{"compound": "the gas-phase dissociative ionization e⁻ + Co(SiCl3)(CO) → Co(SiCl3)⁺ (rearranged) + CO + 2 e⁻", "method": "CCSD(T)//ωB97X-D3(BJ)", "remark": "not checked against measurements; a ground state's spin is unsure", "thermodynamic threshold energy at 0 K [eV]": 9.46}
{"compound": "gas-phase ion-pair formation e⁻ + Hf(NMe2)3(SMe) → Hf(NMe2)2(SMe)⁺ + NMe2⁻ + e⁻", "method": "ωB97M-V//ωB97X-D3(BJ)", "remark": "not checked against measurements", "thermodynamic threshold energy at 0 K [eV]": 9.34}